We ran DD-PBE0 + transition-state theory with r²SCAN prefactors on amorphous indium gallium zinc oxide (In:Ga:Zn = 2:2:1 in atomic ratio) with interstitial hydrogen (mean over samples) (remark: a learned potential made the glass; the activation energy is too high, to judge by measurements) and found that its log10 D (cm²/s) at 100 °C, EF at the CBM, with trapping in charge state -1 is -18.7, its log10 D (cm²/s) at 200 °C, EF at the CBM, with trapping in charge state -1 is -15.0, its log10 D (cm²/s) at 300 °C, EF at the CBM, with trapping in charge state -1 is -12.6 and its log10 D (cm²/s) at 400 °C, EF at the CBM, with trapping in charge state -1 is -11.0.